First-principles data

- e⁻ + TeH(hmds) → TeH + hmds⁻ (gas-phase DEA), hmds: bis(trimethylsilyl)amido: PBE0-D3(BJ)//ωB97X-D3(BJ) (remark: not checked against measurements) thermochemical threshold energy at 0 K -0.18 eV
- the gas-phase dissociative electron attachment e⁻ + SiCl3(NEt2) → SiCl3⁻ + NEt2: CCSD(T)//ωB97X-D3(BJ) (remark: not checked against measurements) thermochemical threshold energy at 0 K 1.35 eV
- gas-phase dissociative electron attachment e⁻ + SeMe(OtBu) → Se(OtBu)⁻ + CH3: ωB97M-V//ωB97X-D3(BJ) (remark: not checked against measurements) thermochemical threshold energy at 0 K 0.72 eV
- gas-phase electron-impact dissociative ionization of MoO$_2$Cl$_2$·THF to neutral MoO$_2$Cl$_2$ + THF⁺, with 2 electrons outgoing, thf: tetrahydrofuran: B2GP-PLYP-D3(BJ)//ωB97X-D3(BJ) (remark: not checked against measurements) thermochemical threshold energy at 0 K 9.98 eV
- gas-phase dissociative electron attachment e⁻ + La(NMe2)2(OH) → La(NMe2)2 + OH⁻: CCSD(T)//ωB97X-D3(BJ) (remark: not checked against measurements) thermochemical threshold energy at 0 K 3.37 eV
- gas-phase ion-pair formation e⁻ + PtCpMe3 → PtCpMe2⁺ + CH3⁻ + e⁻: PBE0-D3(BJ)//ωB97X-D3(BJ) (remark: not checked against measurements) thermochemical threshold energy at 0 K 9.15 eV
- the gas-phase dissociative ionization e⁻ + MnCp(CO)2(CNMe) → MnCp(CO)2 + CNMe⁺ + 2 e⁻, CNMe: methyl isocyanide: B2GP-PLYP-D3(BJ)//ωB97X-D3(BJ) (remark: this method's mean absolute error is over its lab check's limit; the double hybrid and the other functionals disagree; a ground state's spin is unsure; spin-contaminated) thermochemical threshold energy at 0 K 14.49 eV
- gas-phase dissociative ionization e⁻ + LaH(tBu)2 → La(tBu)2⁺ + H + 2 e⁻: PBE0-D3(BJ)//ωB97X-D3(BJ) (remark: not checked against measurements) thermochemical threshold energy at 0 K 7.30 eV
- gas-phase ion-pair formation e⁻ + HfCl(NMe2)3 → HfCl(NMe2)2⁻ + NMe2⁺ (rearranged) + e⁻: ωB97M-V//ωB97X-D3(BJ) (remark: not checked against measurements) thermochemical threshold energy at 0 K 9.52 eV
- gas-phase dissociative ionization e⁻ + TePh2 → TePh⁺ + Ph + 2 e⁻: B2GP-PLYP-D3(BJ)//ωB97X-D3(BJ) (remark: not checked against measurements) thermochemical threshold energy at 0 K 10.67 eV
- gas-phase ion-pair formation e⁻ + Ni(OH)(hfac) → Ni(hfac)⁺ + OH⁻ + e⁻, hfac: hexafluoroacetylacetonato: r2SCAN-D4//ωB97X-D3(BJ) (remark: not checked against measurements) thermochemical threshold energy at 0 K 10.13 eV
- gas-phase ion-pair formation e⁻ + V(NMe2)4 → V(NMe2)3⁻ + NMe2⁺ (rearranged) + e⁻: PBE0-D3(BJ)//ωB97X-D3(BJ) (remark: not checked against measurements) thermochemical threshold energy at 0 K 8.20 eV